Calculated properties

According to r2SCAN meta-GGA, Ba(NH3)(BH4)2 (Pnma) has a distance between the nearest nitrogen and hydrogen atoms of 1.01 Å, a distance between the nearest boron and hydrogen atoms of 1.22 Å and a distance between the nearest barium and hydrogen atoms of 2.76 Å.